| crystal | symmetry | system | functional | remark | result |
|---|---|---|---|---|---|
| Gd(SO4)F | Pnma, orthorhombic | - | r2SCAN and HSE06 | - | electronic permittivity 2.63; ionic permittivity 5.39; refractive index 1.62; birefringence 0.044; reflectance below the gap 0.056; electronic polarisability 8.04 Å³ per formula unit |
| Sr4PBr5 | C2/m, monoclinic | - | r2SCAN+rVV10 | without LO-TO splitting | highest zone-center phonon frequency 245 cm⁻¹ |
| mullite-type BiMn2O5 | - | - | r2SCAN+U | without LO-TO splitting | highest zone-center phonon frequency 665 cm⁻¹ |
| Ba2ScAlS5 | Cmc21 | at 600 K | r2SCAN+rVV10 | - | median speed (heat carriers along the worst direction) 2.1 km/s; median lifetime (heat carriers along the worst direction) 14 ps |